Computed values

Compound; Case; Method; Remark; log10 of the equilibrium fractional coverage of the molecular (non-dissociated) precursor state at 250 °C, ignoring its reactions
TiN(100) (clean surface); "Mo(CO)6 adsorbed on a full inhibitor layer of CF3COOH (bound by CF3COOH → C2O2F3* + ½ H2; 5.6 per nm²), less one molecule per cell,, in-plane cell area 1.78 nm², pressure of the gas 10 Pa"; transition-state theory on optB88-vdW//r2SCAN+rVV10; "not checked against measurements; with estimated vibrations"; -4.8